DFT results

DFT (r2SCAN) predicts that the O-on-C substitutional center near the interface of SiO₂ with the polar basal planes of 4H-SiC (6.2 Å into 4H-SiC from interface 2 (C face, (000-1), 4H-SiC/SiO₂), site bonded to 4 Si) (remark: one site in one model; the same calculation in HSE06 missed its lab check) has a transition level above valence band of 4H-SiC (+2/+1) of 1.68 eV and a transition level above valence band of 4H-SiC (+1/0) of 2.05 eV.